EuIrSn2 [Cmcm] by r²SCAN => volume per atom 23.2 A^3/atom
Ga6Te2Se3S [Cm] by PBEsol+D3(BJ) => hole effective mass (harmonic mean over directions) 0.490 m_e
Ca2CdI6 [C2/m] by r2SCAN+D3(BJ) => hole effective mass (harmonic mean over directions) 0.745 m_e
Ba2PdSn6 [P-3m1], (10-10) surface, 11.9 Å film by HSE12s => calculated electronic band gap 0.00 eV
W4Mo4Cr [Fmmm] by r²SCAN => density of electronic states g(E) within roughly 0.2 eV on either side of the Fermi level 0.544 states/eV per atom
BSe [Fmm2], sheet, 4 layers by r2SCAN+D3(BJ) => calculated electronic band gap 2.31 eV
La4Pd2Sn5 [C2/m], calcium on the lanthanum site (Ca_La) (15-fold site), 1 in 12 by PET-MAD-S 1.6 (machine-learned potential) => substitution energy 0.52 eV
hexagonal HfB2, (10-11)-oriented surface, 19.2 Å film by r²SCAN => work function φ 4.29 eV [experiment: HfB2 (P6/mmm): work function = 3.5 eV (thermionic emission)]